DFT results

compound & space group & method & result \\
\hline
Y3Ni2Si3 & Cmcm & DFT-r2SCAN & resistivity times mean free path along worst axis 45.8 ×10⁻¹⁶ Ω m² \\
Zr3Rh2AuAl3 & P-62m & DFT-r2SCAN & resistivity times mean free path along worst axis 208 ×10⁻¹⁶ Ω m² \\
MgCrPd6 & P4/mmm & DFT-r2SCAN & resistivity times mean free path along worst axis 14.8 ×10⁻¹⁶ Ω m² \\
211 MAX phase Ta2AlC & - & DFT-r2SCAN & resistivity times mean free path along worst axis 49.3 ×10⁻¹⁶ Ω m² \\
Sc3Ni2Si2 & Pbcm & DFT-r2SCAN & resistivity times mean free path along worst axis 26.2 ×10⁻¹⁶ Ω m² \\
ScNbCo2 & P4/mmm & DFT-r2SCAN & resistivity times mean free path along worst axis 27.3 ×10⁻¹⁶ Ω m²; spin polarisation of current 44 % \\
ZrSnS2 & R-3m & DFT-r2SCAN & resistivity times mean free path along worst axis 24.2 ×10⁻¹⁶ Ω m² \\
VMo5 & Cmmm & DFT-r2SCAN & resistivity times mean free path along worst axis 8.18 ×10⁻¹⁶ Ω m² \\
Ca2AuSn2 & C2/m & DFT-r2SCAN & resistivity times mean free path along worst axis 46.8 ×10⁻¹⁶ Ω m² \\
Ni5B3 & I4/mcm & DFT-r2SCAN & resistivity times mean free path along worst axis 18.5 ×10⁻¹⁶ Ω m² \\
Sr4YIn5 & P4/mmm & DFT-r2SCAN & resistivity times mean free path along worst axis 27.2 ×10⁻¹⁶ Ω m² \\
CeRhSi2 & Cmcm & DFT-r2SCAN & resistivity times mean free path along worst axis 42.3 ×10⁻¹⁶ Ω m² \\